MgSc₇ (P6̄m2, #187), +1.2% equibiaxial strain in (0001); LDA; length of lattice vector a: 6.486 Å; lattice constant c: 4.987 Å; calculated density: 3.098 g/cm3; average nearest-neighbor distance ⟨dNN⟩: 3.112 Å; shortest bond length from Mg to its first coordination sphere: 3.131 Å; longest Mg–neighbour distance in the first coordination sphere: 3.243 Å
NaCl-type cesium fluoride; PBE; theoretical E_gap: 5.3 eV [observed: band gap = 10.0 eV]
CeMg (Pm3̄m, #221); PBEsol (remark: doubtful); electronic DOS in a window of about ±0.2 eV centered on the Fermi energy: 3.859 states/eV per atom
Bi₂TiAlO₆ (Amm2, #38); SevenNet-0 (machine-learned potential); mean atomic volume: 12 Å3/atom
TaMoCo₃Ni₃ (Pm, #6), -1.5% equibiaxial strain in (001); PBEsol; theoretical E_gap: 0.0 eV
MoRu (P3̄m1, #164); SevenNet-l3i5 (machine-learned potential); ΔHf: 0.2 eV/atom
titanium aluminide (TiAl) (P6̄m2, #187); SCAN; mean atomic volume: 17 Å3/atom
K₅Cl₃Br₂ (R3̄m, #166); PET-OMAD-S (machine-learned potential); bulk modulus B: 18 GPa